Calculated properties

orthorhombic CoIn2GaO6 (Amm2, #38) | r2SCAN | shear elastic modulus: 77 GPa | modulus of elasticity in tension: 203 GPa
tetragonal Mn2TcSi (I4/mmm, #139) | r2SCAN | shear elastic modulus: 53 GPa | modulus of elasticity in tension: 144 GPa
orthorhombic Rb2CoO3 (Cmce, #64) | r2SCAN | shear elastic modulus: 18 GPa | modulus of elasticity in tension: 46 GPa
rhombohedral Ti3V10O16 (R-3m, #166) | r2SCAN+U | shear elastic modulus: 75 GPa | modulus of elasticity in tension: 196 GPa
trigonal LiCuMnSe2 (P3m1, #156) | r2SCAN | shear elastic modulus: 15 GPa | modulus of elasticity in tension: 40 GPa
monoclinic aluminium phosphate (AlPO4) (P21, #4) | r2SCAN | shear elastic modulus: 20 GPa | modulus of elasticity in tension: 44 GPa; vs measured: AlPO4 (berlinite, P3121): shear modulus 33 GPa (single crystal, 298 K, isotropic average)
monoclinic NaMgAlIrO6 (C2, #5) | r2SCAN+rVV10 | shear elastic modulus: 41.3 GPa | modulus of elasticity in tension: 103 GPa
cubic TaMoFe4 (F-43m, #216) | r2SCAN | shear elastic modulus: 113 GPa | modulus of elasticity in tension: 286 GPa
cubic WPt3 (Pm-3m, #221) | r2SCAN | shear elastic modulus: 113 GPa | modulus of elasticity in tension: 299 GPa
rhombohedral CsRb2TlAt4 (R-3m, #166) | r2SCAN+rVV10 | shear elastic modulus: 5 GPa | modulus of elasticity in tension: 14 GPa
paramontroseite vanadium dioxide | r2SCAN | shear elastic modulus: 60 GPa | modulus of elasticity in tension: 147 GPa
tetragonal Ti4CoC4 (P4/nmm, #129) | PBEsol | shear elastic modulus: 164 GPa | modulus of elasticity in tension: 404 GPa